Calculated properties

bixbyite In2O3 (Ia-3), Hf on In's site next to Zn on In's site, in its lowest form at each charge by DD-r²SCAN (remark: not checked against measurements) => P$_{min}$ (q = 0), lowest principal value of the elastic dipole tensor P$_{ij}$ (P > 0 for expansion) -6.7 eV, second-largest principal component of the elastic dipole tensor for charge state 0 (positive if the defect expands the lattice) -5.5 eV, P$_{1}$ in the 0 charge state (elastic dipole principal values ordered P$_{1}$ ≥ P$_{2}$ ≥ P$_{3}$, positive for dilatation of the crystal) -5.0 eV
β-Si3N4(0001) with 6.0 Cl and 6.0 NH per nm², band of the antisymmetric Si-N stretch of NH bonded to two Si (mixed with the bend of NH bonded to two Si; 9 modes per cell), 1.5 nm² cell by PBEsol (remark: such values missed their lab check in r2SCAN+rVV10) => intensity-weighted band center in the harmonic approximation 942 cm-1
gaseous ReI4, name: rhenium tetraiodide by G0W0@ωB97X-D3(BJ)//ωB97X-D3(BJ) (remark: not checked against measurements) => electron binding energy of occupied level 13, numbered downward from the highest with degenerate levels taken together 11.7 eV, electron binding energy of occupied level 14, numbered downward from the highest with degenerate levels taken together 11.8 eV, electron binding energy of occupied level 15, numbered downward from the highest with degenerate levels taken together 12.1 eV, electron binding energy of occupied level 16, numbered downward from the highest with degenerate levels taken together 12.2 eV, electron binding energy of occupied level 17, numbered downward from the highest with degenerate levels taken together 12.4 eV, electron binding energy of occupied level 18, numbered downward from the highest with degenerate levels taken together 12.7 eV
Ga-Zn-O in the amorphous phase (Ga:Zn at. ratio 1:5), O atom (bonded to 4 Zn; 3.80 Å from the defect) at an O vacancy holding one H (charge -1; as H on metal; the missing O was bonded to 5 Zn; nearest metals Zn at 2.0 Å, Zn at 2.0 Å, Zn at 2.2 Å, Zn at 2.4 Å and Zn at 2.5 Å) by r2SCAN (remark: such values missed their lab check; a learned potential made the glass; it may ionize in a larger cell; metals trap two of the electrons, and in HSE06 such forms are almost never as stable as charge +1) => ¹⁷O C_Q -2.62 MHz, EFG asymmetry parameter η 0.40
H-terminated Si$_{0.5}$Ge$_{0.5}$(100)-(2×1) (one H per dimer atom), band of the antisymmetric C-H stretch of CH2 bonded to C and N (one mode per cell) at the reacting site after the step Si-H* + Hf(NEtMe)4 → Si-Hf(NEtMe)3* + HNEtMe, 1.2 nm² cell by PBEsol (remark: not checked against measurements; one random arrangement of the alloy; the product may have lower forms) => IR intensity per cell from the dynamic dipole normal to the surface 16 km/mol
single S atom on free-standing 1L h-BN with a 21.8° 5–7 tilt grain boundary and B–B bonds, the relaxed defect's two sides differ, and one is called the upper by RPBE-D3(0) on r²SCAN+rVV10 geometries (remark: barely checked against measurements; a lower site may be missing) => binding energy at the most stable site (relative to the free atom, positive if bound) 3.51 eV, energy of the deepest site relative to adsorption on the pristine sheet -2.78 eV
bilayer of H-WSeTe (Se-W-Te from the bottom) in AbA BcB stacking, sites lettered from the bottom, anions in capitals by rev-vdW-DF2 (remark: not checked against measurements) => E$_{VBM}$ − E$_{vac}$ (top side) -4.317 eV, CB edge position vs. top vacuum level -3.398 eV
Ge-I, substitutional S atom next to a substitutional Al atom, net spin 1 μB at charge 0 and 0 μB at charge -1 by HSE06 (remark: it has rearranged away from the named sites; one vibration describes it poorly; such barriers missed their lab check, and real ones can be far lower) => height of the crossing point above the initial-state minimum in the configuration coordinate diagram, electron capture at q = 0 0.06 eV
Ta-substituted Zn$_{2}$SnO$_{4}$ (P$_{4122}$) (6.25% Sn-site substitution, [Ta] = 7.7×10²⁰ cm⁻³), periodic array of neutral dopants, at the undoped r2SCAN lattice by r2SCAN (remark: not checked against measurements) => difference in Fermi level depth in the conduction band (with SOC minus without, undoped host, rigid bands, equal electron count) 0.000 eV
SiO$_{2}$ on Si(001) under 1.5% biaxial tensile strain, O atom (bonded to 2 Si at 1.63 to 1.70 Å with an angle of 148°; 2.2 Å from the defect's centre; 1.8 Å into the Si from the interface) at a Si vacancy (charge 0; 2.1 Å into the Si from the interface) in a stack by r²SCAN ΔSCF on HSE06 geometries (remark: atoms' shifts narrowly missed their lab check; one small model of the interface; atoms move off their sites) => ΔE$_{B}$(O 1s) relative to the same atom in the defect-free system -0.56 eV
low-density a-SiO$_{2}$ with one extra Mo atom, charge 0, mean over cells by DD-PBE0 on r²SCAN geometries (remark: not checked against measurements; the glass is a bond-switching model; an electronic state is unsure) => diffusion barrier for 10 Å of travel starting at the global-minimum site 2.23 eV
4H-SiC(11-20) with an adlayer of H, neutral O atom on C's site, 1.07 nm² cell by r²SCAN+rVV10 => mean length of the O atom's bonds to the host (in the top atomic layer, without that site's H) 1.82 Å
cubic GaAs, Pt interstitial, charge +1, spin 1/2, about C1 symmetry, nucleus: Pt with 3 As at 2.36 to 2.62 Å and 3 Ga at 2.43 to 2.73 Å, part of the defect, 2.36 Å from the atom with the most spin by DD-PBE0 on HSE06 geometries (remark: transition-metal guests' couplings missed their lab check; much of the isotropic part may be the PAW potential's error; the orbital term is left out, and may be large) => average of the three principal values of the ¹⁹⁵Pt hyperfine tensor -357 MHz
EI fragmentation Mn(SiH$_{3}$)(CO)$_{5}$ + e⁻ → [CO]⁺ + Mn(SiH$_{3}$)(CO)$_{4}$ + 2e⁻ (gas phase) by r²SCAN-D4//ωB97X-D3(BJ) (remark: not checked against measurements) => thermodynamic threshold (T = 0 K) 15.93 eV
amorphous In-Ga-Zn oxide (In:Ga:Zn = 1:4:1), O atom (bonded to 2 In and 1 Ga; 3.94 Å from the defect) at an O vacancy holding two H (charge 0; as two H on metals; the missing O was bonded to 1 In, 1 Ga and 1 Zn; nearest metals Zn at 2.1 Å, Ga at 2.2 Å, In at 2.6 Å, Ga at 2.8 Å and Zn at 3.1 Å) by HSE06 on r²SCAN geometries (remark: such values missed their lab check; a learned potential made the glass) => ¹⁷O C_Q 5.82 MHz
wurtzite AlN co-doped with 25% Mg and 25% Zr on the cation sublattice, with the dopants restricted to every other basal plane, stress-free, Al24Mg12Zr12N48 cell, single domain by PBEsol (remark: not checked against measurements) => piezoelectric stress constant e33 2.22 C/m2, piezoelectric stress constant e31 -0.55 C/m2, piezoelectric stress constant e15 -0.42 C/m2, piezoelectric modulus e$_{31}$,f of a laterally clamped film -2.00 C/m2
amorphous In-Zn oxide (In:Zn = 1:2), O atom (bonded to 2 In and 2 Zn; 2.60 Å from the defect) at an O vacancy (charge +2; the missing O was bonded to 2 In and 2 Zn; nearest metals Zn at 2.2 Å, In at 2.5 Å, In at 2.6 Å, Zn at 2.7 Å and Zn at 3.1 Å) by HSE06 on r²SCAN geometries (remark: such values missed their lab check; a learned potential made the glass) => ¹⁷O C_Q -2.69 MHz
rutile TiO2 (P42/mnm), Mg on Ti's site, net spin 0 μB at charge 0 and 1 μB at charge -1, in a metastable form at charge -1 by HISS (remark: the same atoms are lower as another defect; one charge is never the lowest (negative U); depends on the cell's size) => configuration-coordinate difference ΔQ between the q = 0 and q = -1 equilibrium geometries 1.44 amu^½ Å, max. atomic displacement, 0/-1 0.13 Å
antipolar orthorhombic (Pbca) HfO2 with La on 6.25% of the cation sites and compensating vacancies on 1.56% of the O sites, clamped to the polar phase's (111) plane at -3% biaxial strain, in its own lowest orientation, one quasi-random Hf30La2O63 cell by PBEsol (remark: not checked against measurements) => total energy difference with respect to the Pca2_1 ferroelectric film -1.6 meV per formula unit
outward diffusion of O at the Si-terminated ZrSi2(021) surface, axes c < a < b, the most weakly bound atom of an adsorbed layer of 4.9 O atoms/nm² (3 per cell), with the others left on the surface, from its most stable site up to 2.58 Å deep to that on the surface by rev-vdW-DF2 (remark: not checked against measurements) => energy barrier for the entire pathway, neglecting zero-point vibrational energy 0.69 eV, barrier zero-point correction ΔZPE -0.03 eV, rate prefactor ν at 300 °C 7e+12 s⁻¹
SiH$_{2}$I$_{2}$* → SiH$_{2}$I* + I* step on Ni/Si-terminated NiSi(111) carrying 1.9 preadsorbed acetylacetonate (acac) ligands per nm², 1.54 nm² cell, acac: acetylacetonate by harmonic transition-state theory on rev-vdW-DF2 (remark: this method missed its lab check on clean surfaces' barriers; no saddle was found on the path) => log10 of the rate constant of the forward reaction in s⁻¹ at 200 °C 12.1, log10 of the rate constant of the forward reaction in s⁻¹ at 300 °C 12.4, log10 of the rate constant of the forward reaction in s⁻¹ at 400 °C 12.6, log10 of the site-normalized backward rate constant in s⁻¹ at unit coverages, 300 °C 1.0
fluorinated monoclinic ZrO2(-111), with 18.0 F per nm², reaction Zr* + 4 F* + HNMe2(g) → Zr vacancy + ZrF3(NMe2)(g) + HF(g) at a top Zr atom (originally bonded to 6 F; already out on the surface, 6.4 Å from its lattice site), in a rebuilt form of the surface, 1.33 nm² cell by rev-vdW-DF2//r²SCAN+rVV10 (remark: r2SCAN+rVV10 missed its lab check on which materials etch; the surface has many rebuilt forms, and lower ones may exist; the surface is metastable, as it has a lower form) => overall reaction energy, normalised to the number of atoms removed 3.10 eV
GaP (space group F-43m) doped with 7.7×10²⁰ cm⁻³ Tl occupying 3.12% of the Ga sublattice, periodic array of neutral dopants, at the undoped r2SCAN lattice, no spin-orbit coupling by LAK on r²SCAN geometries (remark: the same calculation in HSE06 missed its lab check) => computed Δ(E$_{C}$ − E$_{V}$) on doping for the host-like band edges -0.044 eV
TiN(100) (clean surface), surface N atom (bonded to 5 Ti, and to In of the adsorbate; 0.1 Å below the adsorbate-free surface's top heavy atom) beside the adsorbed product of the step InMe3 → InMe2* + Me*, coverage 0.86 per nm² by r²SCAN+rVV10 (remark: the product may have lower forms) => d$_{min}$(N–Ti) 2.09 Å, largest bonded N–Ti distance 2.21 Å, N–In(ads) bond length 2.45 Å